| formula | symmetry | case | method | remark | result |
|---|---|---|---|---|---|
| interstitial N at the coincidence interface of Pnma NiSi(010) with two sheets of graphene | - | one solute atom per 1.13 nm², matched at 4:21 surface cells, rotated by 12.6°, graphene strained by 2.4% and 1% | RPBE+D4 | not checked against measurements; an idealized interface, with no sites tried inside the graphene | minimum segregation energy over all sites, referenced to an interstitial site in bulk NiSi (negative = attractive) -3.14 eV |
| Cu(111) slab with an adatom | - | reaction Cu* + HI(g) + PMe3(g) → CuI(PMe3)(g) + 0.5 H2(g) at the added Cu atom (originally bonded to 3 Cu), 1.37 nm² cell | RPBE//r²SCAN+rVV10 | not checked against measurements | overall reaction energy, normalised to the number of atoms removed -1.52 eV |
| AlHMe2 adsorbed on bare C54-TiSi2(001) | - | coverage 0.64 per nm², intact | r²SCAN+rVV10 | not checked against measurements; the thin slab distorts; counts from the monomer, though the vapour can be largely dimers; the surface is metastable, as it has a lower form; at best metastable, as a reacted form is lower in r2SCAN+rVV10 | ΔE_ads (negative means binding) -2.25 eV |
| [YF6]³⁻ in aqueous solution | - | octahedral, singlet | B3LYP-D4/C-PCM with no outer waters | - | Y–F bond length 2.204 angstrom |
| gas-phase ion-pair formation e⁻ + SiMe(OMe)2 → SiMe(OMe)⁺ + OCH3⁻ + e⁻ | - | - | B2GP-PLYP-D3(BJ)//ωB97X-D3(BJ) | not checked against measurements | thermochemical onset at 0 K 9.67 eV |
| La2Si2O7 in non-crystalline form | - | reaction La-O + HF → La-F + H-O of one molecule with one La-O bond, at one 2.45 Å bond picked as typical, with the attacked La bonded to 7 O, and the leaving O to 1 Si and 2 La at angles of 97° and 145° to the bond | PBE0-D3(BJ) on r²SCAN+rVV10 geometries | a learned potential made the glass; the molecule falls apart with no barrier | computed cell bandgap at the Γ point after the reaction 6.63 eV |
| gas-phase dissociation AsH2(OiPr) → AsH(OiPr) + H | - | - | CCSD(T)//ωB97X-D3(BJ) | not checked against measurements | BDE at 0 K 2.94 eV |
| polar orthorhombic (Pca21) Hf0.5Zr0.5O2 with Gd on 6.25% of the cation sites and Ta on 6.25% of the cation sites | - | stress-free, one quasi-random Hf14Zr14Gd2Ta2O64 cell, lowest unconstrained path found for polarization reversal in 32 formula units | r²SCAN+rVV10 | not checked against measurements; its saddle is one of uniform reversal | transition-state energy for polarization switching, relative to the initial polar state 43.9 meV per formula unit |
| amorphous indium zinc oxide with an atomic In:Zn ratio of 1:1 | - | In atom (bonded to 6 O; 3.74 Å from the defect) at an O vacancy (charge 0; the missing O was bonded to 1 In and 3 Zn; nearest metals Zn at 1.5 Å, Zn at 1.7 Å, Zn at 1.7 Å, Zn at 2.7 Å and In at 3.0 Å) | DFT-r2SCAN | not checked against measurements; a learned potential made the glass; it may ionize in a larger cell; includes a lasting rearrangement of the glass; with the core hole its sign may differ | initial-state In 1s core-level shift (CLS) from the mean In binding energy in the defect-free film -0.24 eV; In 1s BE shift (initial state only, same atom, defective minus pristine) -0.16 eV |
| F-decorated Σ13(510)/[001] STGB in bcc-Mo | - | interstitial, 3.95 solute atoms per nm² | DFT-r2SCAN | - | closest F-Mo approach 2.16 angstrom; Bader charge qB of the F impurity -0.81 e; segregation-induced normal expansion of the grain boundary, relative to the undecorated boundary 0.45 angstrom |
| rhodium aluminide | #221 | isolated 1.05 nm thick (110) slab, 5 atomic layers, with 8 H atoms/nm² adsorbed in an ordered layer on the top face | RPBE on rescaled r²SCAN geometries | - | Fermi-level DOS normalized per conductor atom 0.299 states/(eV atom) |
| Gd-substituted anatase TiO2 with 2 Gd on the Ti sublattice and 1 vacancy on the O sublattice per 12 f.u. | - | lowest arrangement found, stress-free, space group P1, the ideal anatase cell's axes a ≤ b, single domain at 0 K and fixed strain | DFT (LDA) | the same calculation in r2SCAN+rVV10 missed its lab check; the anatase cell is partly reconstructed | smallest principal component of the static permittivity tensor 22.5; middle principal value of the diagonalised static permittivity tensor 24.5; maximum static dielectric eigenvalue ε_max 31.9 |
| zincblende Si0.5Ge0.5 | - | Ge(i), an ordered alloy, net spin 1 μB at charge +1 and 0 μB at charge 0, in a metastable form at charge +1 | DD-r²SCAN | one charge is never the lowest (negative U); the same atoms are lower as another defect | ΔQ (+1/0) 5.39 amu^½ Å; maximum atomic displacement between charge states +1 and 0 0.69 angstrom |
| C | Fd-3m | Ru on C's site | DFT-HSE06 | - | Ru–C nearest-neighbour bond length for charge +1 1.81 angstrom; displacement of Ru from the lattice site in charge state +1 0.03 angstrom; Ru–C nearest-neighbour bond length for charge 0 1.80 angstrom; displacement of Ru from the lattice site in charge state 0 0.01 angstrom; Ru–C nearest-neighbour bond length for charge -1 1.81 angstrom; displacement of Ru from the lattice site in charge state -1 0.14 angstrom |
| amorphous In-Zn oxide (In:Zn = 1:3) | - | O atom (bonded to 3 In and 1 Zn at 2.12 to 2.19 Å), defect-free, quenched sample 4 | HSE06 on r²SCAN geometries | such values missed their lab check; a learned potential made the glass | ¹⁷O quadrupolar coupling constant C_Q 4.22 MHz |
| beta-MgPd3 | Pm-3m | r2SCAN structure | r²SCAN + Boltzmann transport with a constant mean free path | not checked against measurements | transverse orbital magnetoresistance Δρ/ρ at Bλ = 100 T nm (averaged over three axes) 2.0 %; transverse orbital magnetoresistance Δρ/ρ at Bλ = 1000 T nm (averaged over three axes) 45 %; orbital Δρ/ρ (B ∥ I, three-axis average, Bℓ = 100 T nm) 0.62 %; orbital Δρ/ρ (B ∥ I, three-axis average, Bℓ = 1000 T nm) 11 % |
| gas-phase dissociative electron attachment e⁻ + Sc(SiMe3)Cl2 → Sc(SiMe3)Cl⁻ + Cl | - | - | ωB97M-V//ωB97X-D3(BJ) | not checked against measurements; a ground state's spin is unsure; spin-contaminated | thermochemical onset at 0 K 4.07 eV |
| hafnium | #194 | T2 (I3) stacking fault on (0001) | LDA on r²SCAN geometries | not checked against measurements | planar fault energy 430 mJ/m² |
| La3PbC | Pm-3m | r2SCAN structure | DFT-r2SCAN | - | vF (Fermi-surface average) 4.42 ×10⁵ m/s |
| gas-phase dissociative electron attachment e⁻ + Co(MeCp)(CO)2 → Co(CO)2⁻ + MeCp | - | - | PBE0-D3(BJ)//ωB97X-D3(BJ) | not checked against measurements; the double hybrid and the other functionals disagree; a ground state's spin is unsure | thermochemical onset at 0 K 2.46 eV |
| an isolated pair of neutral Rb and Tc atoms | - | lowest electronic state found, relative to the separate atoms | scalar-relativistic Hartree-Fock | not checked against measurements; the basis may hold a barely bound electron too tightly | V(r = 0.35 Å) 6568.3 eV |
| wurtzite BeO | P63mc | S on O's site, neutral, 1e20 defects/cm³ | PBEsol (partly with r²SCAN force constants) + T-matrix and Boltzmann transport | the same calculation in r2SCAN missed its lab check | average phonon-defect scattering rate at 3 THz due to force-constant changes only 0.18 ns⁻¹; average phonon-defect scattering rate at 4 THz due to force-constant changes only 0.68 ns⁻¹; average phonon-defect scattering rate at 6 THz due to force-constant changes only 4.9 ns⁻¹; average phonon-defect scattering rate at 8 THz due to force-constant changes only 23 ns⁻¹; average phonon-defect scattering rate at 12 THz due to force-constant changes only 55 ns⁻¹; average phonon-defect scattering rate at 16 THz due to force-constant changes only 45 ns⁻¹ |
| amorphous In-Ga-Zn oxide (In:Ga:Zn = 1:2:1) | - | O atom (bonded to 1 In, 1 Ga and 1 Zn; 2.98 Å from the defect) at an O vacancy (charge 0; the missing O was bonded to 2 Ga and 1 Zn; nearest metals Zn at 1.6 Å, Ga at 1.6 Å, Ga at 1.6 Å, Ga at 3.1 Å and Ga at 3.3 Å) | HSE06 on r²SCAN geometries | such values missed their lab check; a learned potential made the glass | ¹⁷O quadrupolar coupling constant C_Q 5.54 MHz |
| hexagonal gallium nitride | - | Cd(Ga), charge -1, no free-carrier scattering, 1e20 defects/cm³, averaged over directions | HSE06 (partly with r²SCAN force constants) + T-matrix and Boltzmann transport | the same calculation in r2SCAN missed its lab check on dopants that give free carriers; the defect's scattering is probably a little low | thermal conductivity (lattice part, 200 K) 186 W/m-K; thermal conductivity (lattice part, 400 K) 97.4 W/m-K; thermal conductivity (lattice part, 600 K) 68.8 W/m-K |